First-principles data

| Crystal | Space group | Theory | Remark | Excess enthalpy over a mechanical mixture of P1 AlClBr2 and P1 AlClI2 [meV/atom] |
|---|---|---|---|---|
| AlClIBr | P1 | DFT (LDA) | doubtful: it includes the strain energy of another functional's geometry | 7.273 |